MgCdO2 (Pmmn) by PBEsol → ΔH_f -1.89 eV per atom
Sn7Ge5 (Cm, #8) by optB86b-vdW (remark: doubtful: it includes the strain energy of another functional's geometry) → ΔH_f 0.09 eV per atom
In7GaAs4P4 (Pm, #6) by r2SCAN → volume per atom 26.3 Å3/atom
Ag2ZnBr4 (Aem2, #39), on the lattice of Ag2ZnCl4 by PBEsol → mean NN distance 2.470 Å, Br-site bond distance averaged over the first neighbor shell 2.482 Å
LuAgS2 (I41md), at 6 GPa by BLYP+D3 (remark: doubtful) → average electron effective mass 0.60 m₀
Nb6V (R-3) by PET-OMAD-S (machine-learned potential) → bulk modulus B 148 GPa
CsCl-type PuTe by PBEsol → magnetic moment per atom 2.97 μ_B/atom
SrYF5 (Immm, #71) by PET-MAD-S 1.6 (machine-learned potential) → volume per atom 19.7 Å3/atom